With DFT-LDA, we obtain for Co3Ni2Pd2 in R3m ((0001) in-plane biaxial strain of +1.6%) a N(E) within ~0.2 eV of EF of 1.424 states/eV per atom, a spin polarization near EF of -73.95 % and a maximum atom-resolved spin moment of 1.765 Bohr magnetons.
Calculations on hcp Mg in P6_3/mmc with vdW-DF-cx yield a N(E) within ~0.2 eV of EF of 0.419 states/eV per atom.
Calculations on Co6TaTi in P-6m2 with GGA-PBE yield a N(E) within ~0.2 eV of EF of 1.080 states/eV per atom.
Calculations on TaW3 in Cmmm with revTPSS yield a N(E) within ~0.2 eV of EF of 0.371 states/eV per atom and an average Fermi velocity of 7.485 10⁵ m/s.
With DFT-LDA, we obtain for Si2GeSn in Pmma (+0.8% uniaxial strain along [100]) a N(E) within ~0.2 eV of EF of 0.108 states/eV per atom, a strain energy of 0.484 meV per atom and a uniaxial stress (tension positive) of 0.821 GPa.
Calculations on rock-salt AsLa ((001) in-plane biaxial strain of -3.6%) with PBE+D3(BJ) (remark: doubtful) yield a N(E) within ~0.2 eV of EF of 0.135 states/eV per atom.
With GGA-PBEsol, we obtain for B2 RuTi in Pm-3m a N(E) within ~0.2 eV of EF of 0.253 states/eV per atom and an average Fermi velocity of 7.108 10⁵ m/s.
With GGA-PBE, we obtain for VNbO4 in Cmmm (-3% uniaxial strain along [100]) a N(E) within ~0.2 eV of EF of 0.680 states/eV per atom, a spin polarization near EF of 86.71 % and a maximum atom-resolved spin moment of 1.266 Bohr magnetons.
Calculations on MgSiTe3 in Cm (at p = 1.5 GPa) with optB86b-vdW (remark: doubtful) yield a N(E) within ~0.2 eV of EF of 0.210 states/eV per atom.
Calculations on EuS in Fm-3m with GGA-PBEsol (remark: doubtful) yield a N(E) within ~0.2 eV of EF of 0.804 states/eV per atom and a spin polarization near EF of 81.65 %.
With r²SCAN, we obtain for AlCoCu in P3m1 a N(E) within ~0.2 eV of EF of 0.397 states/eV per atom, an average Fermi velocity of 4.770 10⁵ m/s, a spin polarization near EF of -8.78 % and a maximum atom-resolved spin moment of 1.480 Bohr magnetons.
Calculations on Pd2Au in Cmcm (at 8 GPa) with optB88-vdW yield a N(E) within ~0.2 eV of EF of 1.199 states/eV per atom.
With GGA-PBEsol, we obtain for TaMnB2 in Amm2 a N(E) within ~0.2 eV of EF of 0.535 states/eV per atom, an average Fermi velocity of 3.068 10⁵ m/s, a spin polarization near EF of 34.70 % and a maximum atom-resolved spin moment of 1.684 Bohr magnetons.
With GGA-PBE, we obtain for N5Nb4V in C2/m (remark: not the ground state) a N(E) within ~0.2 eV of EF of 0.516 states/eV per atom, a spin polarization near EF of 5.26 % and a maximum atom-resolved spin moment of 0.268 Bohr magnetons.
Calculations on AlBi2O6Ti in R-3 ((0001) plane strained biaxially by +2.4%, remaining dimensions unchanged) with r²SCAN yield a N(E) within ~0.2 eV of EF of 0.273 states/eV per atom.
With GGA-PBE, we obtain for D03-ordered AlFe3 a N(E) within ~0.2 eV of EF of 0.822 states/eV per atom, an average Fermi velocity of 2.702 10⁵ m/s, a spin polarization near EF of -48.60 % and a maximum atom-resolved spin moment of 2.325 Bohr magnetons. In experiments on AlFe3 (Fm-3m), the ordered moment is 1.46 μB (D03, for Fe, 298 K, A site, neutron diffraction).
With r²SCAN, we obtain for InSn in P6_3/mmc a N(E) within ~0.2 eV of EF of 0.452 states/eV per atom.
With GGA-PBE, we obtain for Se2SrTa in P-6m2 a N(E) within ~0.2 eV of EF of 0.550 states/eV per atom and an average Fermi velocity of 3.478 10⁵ m/s.
Calculations on Cu3Ni3Sn2 in R-3m (at p = 10 GPa) with GGA-PBE yield a N(E) within ~0.2 eV of EF of 0.404 states/eV per atom.
With r²SCAN, we obtain for B6Pr in Pm-3m (remark: not the ground state) a N(E) within ~0.2 eV of EF of 0.796 states/eV per atom, a spin polarization near EF of 90.75 % and a maximum atom-resolved spin moment of 2.101 Bohr magnetons. As measured, B6Pr (Pm-3m) has an ordered moment of 1.77 μB (CaB6 type, for Pr, antiferromagnetic state).
With GGA-PBEsol, we obtain for Mn2PdZn in P4/mmm ((001) in-plane biaxial strain of +2.4%) (remark: not the ground state) a N(E) within ~0.2 eV of EF of 0.643 states/eV per atom, an average Fermi velocity of 4.364 10⁵ m/s, a spin polarization near EF of -40.25 % and a maximum atom-resolved spin moment of 3.685 Bohr magnetons.
Calculations on Heusler MnNi2Sn in Fm-3m with GGA-PBEsol yield a N(E) within ~0.2 eV of EF of 0.652 states/eV per atom, an average Fermi velocity of 4.387 10⁵ m/s, a spin polarization near EF of -27.69 % and a maximum atom-resolved spin moment of 3.464 Bohr magnetons.
Calculations on B2InSbSc6 in P4/mmm with GGA-PBE yield a N(E) within ~0.2 eV of EF of 0.295 states/eV per atom.
Calculations on Co2RuSi in Fm-3m (in the Co2FeSi lattice) with PBE+D2 yield a N(E) within ~0.2 eV of EF of 1.350 states/eV per atom, an average Fermi velocity of 2.096 10⁵ m/s, a spin polarization near EF of -56.27 % and a maximum atom-resolved spin moment of 1.224 Bohr magnetons.
Calculations on FeMgO2 in P4/mmm with GGA-PBEsol yield a N(E) within ~0.2 eV of EF of 0.444 states/eV per atom, an average Fermi velocity of 3.902 10⁵ m/s, a spin polarization near EF of -59.39 % and a maximum atom-resolved spin moment of 2.633 Bohr magnetons.
Calculations on ordered Ta0.5Nb1.5Mo in P-3m1 (sheared by +0.75% between the [0001] and [1-100] axes) with GGA-PBEsol yield a N(E) within ~0.2 eV of EF of 0.847 states/eV per atom, a strain energy of 0.188 meV per atom and a tangential stress of 0.490 GPa.
Calculations on CrVTe4 in P2/m (+3.6% shear strain between [010] and [001]) with vdW-DF-cx yield a N(E) within ~0.2 eV of EF of 0.747 states/eV per atom, a spin polarization near EF of 68.25 %, a maximum atom-resolved spin moment of 2.727 Bohr magnetons, a strain energy of 2.514 meV per atom and a tangential stress of 0.880 GPa.
Calculations on ordered Hf0.25Zr0.75C in Pm-3m ((110) in-plane biaxial strain of +1.2%) with GGA-PBEsol yield a N(E) within ~0.2 eV of EF of 0.147 states/eV per atom, a strain energy of 5.753 meV per atom and a mean in-plane stress σ∥ (positive = tensile) of 6.032 GPa.
Calculations on IrLi in P-6m2 with SCAN (remark: doubtful) yield a N(E) within ~0.2 eV of EF of 0.503 states/eV per atom.
With GGA-PBEsol, we obtain for MoP3TaW in P3m1 (uniaxial [0001] strain of +4.5%, laterally clamped) (remark: doubtful: the k-mesh, or the interpolation on it, may be too coarse) a N(E) within ~0.2 eV of EF of 0.448 states/eV per atom.
Calculations on CoGe2Ni in Pmn2_1 (sheared by +6.75% between the [001] and [010] axes) with DFT-LDA yield a N(E) within ~0.2 eV of EF of 0.396 states/eV per atom.
Calculations on rock-salt CdTe with GGA-PBE yield a N(E) within ~0.2 eV of EF of 0.450 states/eV per atom and an average Fermi velocity of 5.263 10⁵ m/s.